{"compound": "TlSe-type GaInSe2", "method": "optPBE-vdW", "mean atomic volume [Å³/atom]": 27.1}
{"compound": "hexagonal In3Pd2Y3", "space_group": "P-62m", "system": "-0.8% (0001) biaxial strain", "method": "rMS-RPBEl", "density of states within about 0.2 eV of the Fermi energy [states/eV per atom]": 0.612, "strain energy per atom [meV/atom]": 1.255, "mean biaxial stress (tension positive) [GPa]": -0.853}